Simulation summary

Calculations on a freestanding (100)-oriented tetragonal Hf0.5Zr0.5O2 (P42/nmc) thin film with a thickness of 8 cation layers (Miller indices referred to a 3.6 × 3.6 × 5.2 Å cell, alternating Hf and Zr planes, 1 HCl adsorbed per 37 Å² cell on each surface) with LDA on r²SCAN+rVV10 geometries (remark: not checked against measurements; the bare film is only metastable) yield a ΔE_ads per HCl vs. the bare slab (exothermic if negative) of -2.922 eV.
With LDA on r²SCAN+rVV10 geometries, we obtain for a free-standing (100) film of 6 cation layers cut from polar orthorhombic (Pca21) ZrO2 (polar axis c, with 1 NH3 taken up on each face per 26 Å² cell) (remark: not checked against measurements; the bare film is only metastable) a ΔE_ads per NH3 vs. the bare slab (exothermic if negative) of -1.712 eV.
Calculations on a Pbcn HfO2 (111) slab in vacuum (5 cation layers) (indexing cell 4.9 Å × 5.7 Å × 5.2 Å, O-to-NH substitution density of 2 per 48 Å² per side) with r²SCAN on r²SCAN+rVV10 geometries (remark: not checked against measurements; the bare film is only metastable; it may have no barrier to the lower form; only metastable) yield a total-energy change per substitution of NH for O on the bare film, with uptake of NH3 and release of H2O (negative when energetically favoured) of 1.139 eV.